Computed values

r2SCAN+rVV10 gives the etch reaction BaF2(s) + CO(g) → BaF2(CO)(g) of BaF$_2$ in its bulk form (Fm-3m) an overall reaction energy per atom removed of 3.78 eV.

r2SCAN+rVV10 predicts that the etch reaction InF3(s) + 2 Hdmae(g) → InF(dmae)2(g) + 2 HF(g) (dmae = 2-dimethylaminoethoxide) of bulk InF3 (R-3c) has an overall reaction energy per atom removed of 2.28 eV.

r2SCAN+rVV10 predicts that the etch reaction NiO(s) + 2 HCl(g) + TMEDA(g) → NiCl2(TMEDA)(g) + H2O(g) (TMEDA = tetramethylethylenediamine) of NiO in its bulk form (Fm-3m) has an overall reaction energy per atom removed of -1.39 eV.

r2SCAN+rVV10 gives the reaction Cd* + 2 F* + 2 SiI4(g) → Cd vacancy + CdI2(g) + 2 SiFI3(g) at a top Cd atom (originally bonded to 7 F) on CdF$_2$ surface with (111) orientation (simulation cell with a 1.50 nm² cross-section parallel to the surface) (remark: this method missed its lab check on which materials etch) an overall reaction energy per atom removed of 1.13 eV.

ωB97M-V//r2SCAN+rVV10 predicts that the reaction Li* + F* + 2 NMe3(g) → Li vacancy + LiF(NMe3)2(g) at a top Li atom (originally bonded to 5 F) on LiF(100) (1.18 nm² cell) (remark: not checked against measurements) has an overall reaction energy per atom removed of 2.42 eV.

RPBE//r2SCAN+rVV10 gives the reaction Ni* + 2 F* + H(Me2amd)(g) → Ni vacancy + NiF(Me2amd)(g) + HF(g) (Me2amd = N,N'-dimethylacetamidinate) at a top Ni atom (originally bonded to 5 F) on NiF$_2$ surface with (110) orientation (simulation cell with a 1.20 nm² cross-section parallel to the surface) (remark: r2SCAN+rVV10 missed its lab check on which materials etch) an overall reaction energy per atom removed of 2.42 eV.

rev-vdW-DF2//r2SCAN+rVV10 gives the reaction Hf* + 4 F* + Si(CH3)3(OCH3)(g) → Hf vacancy + HfF3(OCH3)(g) + SiF(CH3)3(g) at a top Hf atom (originally bonded to 6 F) on HfF4(-111) (1.78 nm² cell) (remark: r2SCAN+rVV10 missed its lab check on which materials etch) an overall reaction energy per atom removed of 2.18 eV.

r2SCAN+rVV10 predicts that the reaction Hf* + 4 F* + 3 NH3(g) → Hf vacancy + HfF(NH2)3(g) + 3 HF(g) at a top Hf atom (originally bonded to 6 F; already out on the surface, 6.3 Å from its lattice site) on F-covered monoclinic HfO$_2$($\bar{1}$11), 18.3 F atoms/nm² (rebuilt surface geometry, in-plane cell area 1.31 nm²) (remark: this method missed its lab check on which materials etch; the surface has many rebuilt forms, and lower ones may exist; the surface is metastable, as it has a lower form) has an overall reaction energy per atom removed of 6.27 eV.

RPBE//r2SCAN+rVV10 predicts that the reaction Ca* + 2 F* + 2 HBr(g) → Ca vacancy + CaBr2(g) + 2 HF(g) at a top Ca atom (originally bonded to 7 F) on CaF$_2$ surface with (111) orientation (simulation cell with a 1.52 nm² cross-section parallel to the surface) (remark: r2SCAN+rVV10 missed its lab check on which materials etch) has an overall reaction energy per atom removed of 4.23 eV.

RPBE//r2SCAN+rVV10 gives the reaction Fe* + 2 Cl* + 2 pyridine(g) → Fe vacancy + FeCl2(py)2(g) (py = pyridine) at a top Fe atom (originally bonded to 5 Cl) on FeCl$_2$ surface with (10$\bar{1}$4) orientation (simulation cell with a 1.50 nm² cross-section parallel to the surface) (remark: not checked against measurements; includes a rearrangement of the surface; its electronic state is in doubt; the vacancy's form may be peculiar to r2SCAN+rVV10) an overall reaction energy per atom removed of -1.46 eV.

RPBE//r2SCAN+rVV10 predicts that the reaction Co* + 2 Cl* + H2(g) → CoHCl(g) + HCl(g) at the added Co atom (originally bonded to 4 Cl) on CoCl2(10-14) with one added CoCl2 unit (1.49 nm² cell) (remark: r2SCAN+rVV10 missed its lab check on which materials etch; a structure isn't fully relaxed; its electronic state is in doubt) has an overall reaction energy per atom removed of 1.93 eV.

r2SCAN+rVV10 predicts that the etch reaction 1/2 La2O3(s) + 3 CH3COOH(g) → La(CH3COO)3(g) + 1.5 H2O(g) of La$_2$O$_3$ in its bulk form (P-3m1) has an overall reaction energy per atom removed of 0.09 eV.